[HSE06 + spin-orbit coupling] α-KHF2, conduction-band electrons: maximum PF/τ at 300 K = 3.2 ×10¹⁰ W/(m K² s), maximum PF/τ at 600 K = 8.9 ×10¹⁰ W/(m K² s), maximum PF/τ at 900 K = 16 ×10¹⁰ W/(m K² s)
[r²SCAN] CuP2 [#14]: vibrational free energy at 50 K = 48 meV per atom, vibrational free energy at 100 K = 46 meV per atom, vibrational free energy at 200 K = 33 meV per atom, vibrational free energy at 298 K = 11 meV per atom, vibrational free energy at 600 K = -96 meV per atom, vibrational free energy at 1000 K = -295 meV per atom